Calculated properties

α-quartz SiO2 in P3221, S on O's site next to a vacancy of Si, charge +1, spin 1/2, about C1 symmetry by hybrid DFT (HSE06) (remark: this charge is never the stable one) → net spin on all the O atoms 0.45 electrons, net spin on all the S atoms 0.53 electrons, net spin on all the Si atoms 0.01 electrons
amorphous gallium-zinc oxide (2:1 Ga:Zn), O atom (neighbours Ga at 1.81 Å (which has 4 O), Ga at 1.86 Å (5 O), Zn at 2.00 Å (4 O)), quenched, defect-free, sample ID 1, 1 eV broadening applied, energy calibrant: measured ZnO peak by r2SCAN with a full core hole (remark: such values missed their lab check; a learned potential made the glass) → onset of the O K-edge absorption (where the cross-section reaches 0.25 Mb) 532.51 eV, centroid of the O K-edge absorption (over 528 to 548 eV) 539.10 eV, peak energy of the O K-edge absorption (1st of 3 peaks) 534.8 eV, peak energy of the O K-edge absorption (2nd of 3 peaks) 539.5 eV, peak energy of the O K-edge absorption (3rd of 3 peaks) 543.7 eV
NiAl3 in Pnma, cementite structure with lattice parameters c < a < b, shear on the (010) plane in the [100] direction, remaining stresses relaxed to zero by DFT (r2SCAN) → strain normal to the plane (at 1.4% shear strain) 0.0 %, strain normal to the plane (at 3.5% shear strain) 0.0 %, strain normal to the plane (at 7% shear strain) 0.0 %, strain normal to the plane (at 10.5% shear strain) 0.0 %, strain normal to the plane (at 14% shear strain) 0.2 %, strain normal to the plane (at 17.5% shear strain) 0.8 %
zinc-blende Si0.5Ge0.5, hydrogen-vacancy pair (H_i–Va_Si), ordered alloy, total magnetic moment 1 μB for q = 0 and 2 μB for q = -1 by HISS (remark: the spin is unsure; the carrier changes its orbital on the way; such barriers missed their lab check, and real ones can be far lower) → Marcus capture barrier (electron capture at charge 0) 0.68 eV, Marcus capture barrier (hole capture at charge -1) 0.37 eV
the gas-phase dissociative ionization e⁻ + S(NEt2)2 → S(NEt2)⁺ + NEt2 + 2 e⁻ by ωB97M-V//ωB97X-D3(BJ) (remark: not checked against measurements) → thermochemical threshold energy at 0 K 9.42 eV
F2 on hydroxyl-covered wurtzite ZnO (10-10) with μ1-OH, bridging OH and H2O densities of 3.0, 3.0 and 3.0 nm⁻², respectively, undissociated, 0.75 molecules/nm² by RPBE-D3//r2SCAN+rVV10 (remark: not checked against measurements; at best metastable, as a reacted form is lower in r2SCAN+rVV10) → adsorption energy (negative if bound) -0.25 eV
amorphous indium-gallium oxide (1:2 In:Ga), O atom (bonded to 1 In and 2 Ga; 3.63 Å from the defect) at interstitial H (charge +1; as a hydroxyl; nearest metals Ga at 2.3 Å, Ga at 2.4 Å, In at 2.5 Å, Ga at 3.0 Å and In at 3.0 Å) by LAK on r2SCAN geometries (remark: such values missed their lab check; a learned potential made the glass) → quadrupole coupling C_Q of ¹⁷O 4.41 MHz
HfO2 in Pca21, vacancy-silicon pair (VO–SiHf), charge -3, spin 1/2, on the O site with 3 Hf at a mean 2.10 Å, about C1 symmetry, nucleus: O with 3 Hf at 2.06 to 2.11 Å, 2.93 Å from the atom with the most spin by hybrid DFT (HSE06) (remark: the electron may be partly the host's own; the sign means little, as η is near 1) → quadrupole coupling eQVzz/h of ¹⁷O 1.80 MHz, field-gradient asymmetry η 0.96
the reaction CH3N* → CH2N* + H* on Ni/Si-terminated NiSi(010) (axes b < a < c) by optB88-vdW//rev-vdW-DF2 (remark: not checked against measurements) → reaction energy (each species adsorbed separately) 0.48 eV
gas-phase ion-pair formation e⁻ + WO2(NEt2)2 → WO(NEt2)2⁺ + O⁻ + e⁻ by ωB97M-V//ωB97X-D3(BJ) (remark: not checked against measurements) → thermochemical threshold energy at 0 K 11.81 eV
ZrC in Fm-3m, carbon-site germanium (GeC) by PBEsol on r2SCAN geometries (remark: not checked against measurements) → solution energy (against bulk Ge and diamond) 2.50 eV
BN in F-43m, boron-site nickel (NiB), +1 charge state, spin-1, near-Cs symmetry by DD-PBE0 on HSE06 geometries → net spin on all the B atoms 0.04 electrons, net spin on all the N atoms 0.64 electrons, net spin on all the Ni atoms 1.32 electrons